Simulation summary

CrB-type TaB, r²SCAN geometry, c < a < b setting by r²SCAN + Boltzmann transport with a constant mean free path (remark: this method missed its lab check) -> apparent Hall density at T = 295 K based on the magnitude of the average R_H 0.999 ×10²² cm⁻³, Hall mobility per nm of mean free path at 295 K 4.30 cm²/(V s)
SrNiGe2 (Cmcm), r2SCAN structure, axes c < a < b by HSE06 + Boltzmann transport with a constant mean free path (remark: the same calculation in r2SCAN missed its lab check; so anisotropic that a polycrystal's value can lie far from the mean) -> apparent Hall density at T = 295 K based on the magnitude of the average R_H 5.33 ×10²² cm⁻³, Hall mobility per nm of mean free path at 295 K 0.818 cm²/(V s)
In2RhBa (Cmcm), r²SCAN meta-GGA geometry, axes labelled b, c, a from longest to shortest by r²SCAN with spin–orbit coupling + Boltzmann transport with a constant mean free path (remark: the same calculation in r2SCAN missed its lab check) -> apparent Hall density at T = 295 K based on the magnitude of the average R_H 6.90 ×10²² cm⁻³, Hall mobility per nm of mean free path at 295 K 0.429 cm²/(V s)
Tl9Pd13 (P-3m1), r2SCAN-relaxed structure by PBEsol + Boltzmann transport with a constant mean free path (remark: the same calculation in r2SCAN missed its lab check) -> apparent Hall density at T = 295 K based on the magnitude of the average R_H 6.75 ×10²² cm⁻³, Hall mobility per nm of mean free path at 295 K 0.384 cm²/(V s)
Sn3PtBa (I4mm), r2SCAN-relaxed structure by HSE06 + Boltzmann transport with a constant mean free path (remark: the same calculation in r2SCAN missed its lab check) -> apparent Hall density at T = 295 K based on the magnitude of the average R_H 2.64 ×10²² cm⁻³, Hall mobility per nm of mean free path at 295 K 1.12 cm²/(V s)
LaTe2 (Pma2), r2SCAN structure, axes b < a < c by PBEsol + Boltzmann transport with a constant mean free path (remark: the same calculation in r2SCAN missed its lab check; without dispersion, so weakly bound layers or chains may lie too far apart; so anisotropic that a polycrystal's value can lie far from the mean) -> apparent Hall density at T = 295 K based on the magnitude of the average R_H 0.0862 ×10²² cm⁻³, Hall mobility per nm of mean free path at 295 K 5.34 cm²/(V s)
GaBaGe (P63/mmc), r2SCAN-relaxed structure by PBEsol + Boltzmann transport with a constant mean free path (remark: the same calculation in r2SCAN missed its lab check) -> apparent Hall density at T = 295 K based on the magnitude of the average R_H 2.53 ×10²² cm⁻³, Hall mobility per nm of mean free path at 295 K 1.10 cm²/(V s)
anti-ThCr2Si2-type BiLa2O2, r2SCAN-relaxed structure by PBEsol + Boltzmann transport with a constant mean free path (remark: the same calculation in r2SCAN missed its lab check; so anisotropic that a polycrystal's value can lie far from the mean; numerically unsure, as it hardly conducts in one direction) -> apparent Hall density at T = 295 K based on the magnitude of the average R_H 1.69 ×10²² cm⁻³
Bi3Sr2 (Pnna), structure relaxed with r2SCAN, axes chosen so that a > b > c by HSE06 + Boltzmann transport with a constant mean free path (remark: the same calculation in r2SCAN missed its lab check; without dispersion, so weakly bound layers or chains may lie too far apart; so anisotropic that a polycrystal's value can lie far from the mean) -> apparent Hall density at T = 295 K based on the magnitude of the average R_H 0.929 ×10²² cm⁻³, Hall mobility per nm of mean free path at 295 K 1.60 cm²/(V s)
Y2ReC2 (Pnma), r2SCAN structure, axes b < a < c by HSE06 + Boltzmann transport with a constant mean free path (remark: the same calculation in r2SCAN missed its lab check; the mean Hall coefficient's sign depends on the scattering that is assumed) -> apparent Hall density at T = 295 K based on the magnitude of the average R_H 2.34 ×10²² cm⁻³, Hall mobility per nm of mean free path at 295 K 0.991 cm²/(V s)
Cu4Na3S4 (Pbam), r²SCAN geometry, c < a < b setting by HSE06 + Boltzmann transport with a constant mean free path (remark: the same calculation in r2SCAN missed its lab check; the mean Hall coefficient's sign depends on the scattering that is assumed; so anisotropic that a polycrystal's value can lie far from the mean; numerically unsure, as it hardly conducts in one direction) -> apparent Hall density at T = 295 K based on the magnitude of the average R_H 0.0975 ×10²² cm⁻³
InHfCu2 (Fm-3m), r2SCAN-relaxed structure by r²SCAN with spin–orbit coupling + Boltzmann transport with a constant mean free path (remark: the same calculation in r2SCAN missed its lab check) -> apparent Hall density at T = 295 K based on the magnitude of the average R_H 2.43 ×10²² cm⁻³, Hall mobility per nm of mean free path at 295 K 2.05 cm²/(V s)